At the r2SCAN+rVV10 level, a short-circuited Ru(0001)/HfO₂(111)/Ru(0001) capacitor with a polar Pca2_1 film (6 cation planes thick, hcp Ru strained to fit the film, abrupt single-domain model, polarization counted from cubic fluorite, with 1/2 O added for each outermost cation at its top interface, polarized away from the top interface, at the interface that the polarization points away from) (remark: not checked against measurements) shows an area-normalised count of contacts from film oxygen to electrode ruthenium of 22.3 per nm², a minimum O(film)–Ru(electrode) interatomic distance d_min of 1.99 angstrom, a mean contact distance d(O_film–Ru_electrode) of 2.15 angstrom, an area-normalised count of contacts from film hafnium to electrode ruthenium of 24.5 per nm², a minimum Hf(film)–Ru(electrode) interatomic distance d_min of 3.14 angstrom and a mean contact distance d(Hf_film–Ru_electrode) of 3.57 angstrom.

According to r2SCAN+rVV10, a short-circuited Ru(0001)/ZrO₂(111)/Ru(0001) capacitor with a polar Pca2_1 film (10 cation planes thick, hcp Ru strained to fit the film, abrupt single-domain model, polarization counted from cubic fluorite, at the interface that the polarization points away from) (remark: not checked against measurements) has an area-normalised count of contacts from film oxygen to electrode ruthenium of 10.9 per nm², a minimum O(film)–Ru(electrode) interatomic distance d_min of 1.98 angstrom, a mean contact distance d(O_film–Ru_electrode) of 2.18 angstrom, an area-normalised count of contacts from film zirconium to electrode ruthenium of 32.8 per nm², a minimum Zr(film)–Ru(electrode) interatomic distance d_min of 2.95 angstrom and a mean contact distance d(Zr_film–Ru_electrode) of 3.44 angstrom.